Simulation summary

formula; symmetry; system; method; remark; result
hexagonal NbSiC2; P6_3mc; Ga_Si center, substitution level 1/8; DFT (PBEsol); -; DOS near EF (about ±0.4 eV) 0.373 states/eV per atom
1T-PtTe2; -; neutral Te_i center, supercell of 27 atoms; DFT (PBE); -; DOS near EF (about ±0.4 eV) 0.463 states/eV per atom
hexagonal MoN; P6_3/mmc; W_Mo center (site 1 of 2), x_W = 25%; r2SCAN meta-GGA; -; DOS near EF (about ±0.4 eV) 0.356 states/eV per atom
MoB2; P63/mmc; C substituting for B (site 2 of 3), 3.12% C; r2SCAN meta-GGA; -; DOS near EF (about ±0.4 eV) 0.291 states/eV per atom
monoclinic Al13Os4; C2/m; Ga_Al center (site 7 of 7), x_Ga = 3.85%; DFT (PBE); -; DOS near EF (about ±0.4 eV) 0.254 states/eV per atom
hexagonal NaLaNi4Si2; P-6m2; neutral V_Ni center (site 2 of 2), supercell of 32 atoms; r2SCAN meta-GGA; -; DOS near EF (about ±0.4 eV) 0.597 states/eV per atom
NbSSe; P-6m2; neutral S-on-Se antisite, 24-atom cell; GFN1-xTB (tight binding); -; DOS near EF (about ±0.4 eV) 1.036 states/eV per atom
orthorhombic Hf4CN; Cmmm; vanadium dopant on a hafnium site (next to 1 C and 2 N), x_V = 25%; r2SCAN meta-GGA; -; DOS near EF (about ±0.4 eV) 0.505 states/eV per atom
orthorhombic Ru5Pt; Pmmn; -; DFT (PBEsol); -; "DOS near EF (about ±0.4 eV) 0.925 states/eV per atom; arithmetic mean of the Voigt and Reuss shear moduli 178.0 GPa; Hill Young's modulus EH 454.5 GPa; Poisson's ratio (Voigt–Reuss–Hill average) 0.277; aggregate compressional wave velocity VP 6.357 km s⁻¹; speed of sound (shear waves, polycrystal) 3.531 km s⁻¹"
monoclinic IrCo2NiSi4; Pm; Fe_Co center (site 1 of 2), substitution level 1/8; r2SCAN meta-GGA; -; DOS near EF (about ±0.4 eV) 0.374 states/eV per atom
IrCuAl2; P63mc; -; DFT (PBE); -; DOS near EF (about ±0.4 eV) 0.409 states/eV per atom
orthorhombic Hf4CN3; Cmmm; Mo_Hf center (next to 2 C and 4 N), substitution level 1/16; DFT (PBEsol); -; DOS near EF (about ±0.4 eV) 0.260 states/eV per atom
rhombohedral Hf8C5; R-3m; Ti_Hf center (3-fold site), substitution level 1/16; DFT (PBEsol); -; DOS near EF (about ±0.4 eV) 0.406 states/eV per atom
orthorhombic CuZnO2; Pmma; neutral Cu_Zn center, supercell of 32 atoms; DFT (PBEsol); -; DOS near EF (about ±0.4 eV) 0.329 states/eV per atom
Hf2ZrNb2S10; P1; -; DFT-LDA; -; DOS near EF (about ±0.4 eV) 0.314 states/eV per atom
orthorhombic AgCd2AlTe4; Pmm2; neutral Te_Cd center, supercell of 32 atoms; DFT (PBE); doubtful: the average over energy may be far from the value at the Fermi level itself, and can even change the other way; DOS near EF (about ±0.4 eV) 0.057 states/eV per atom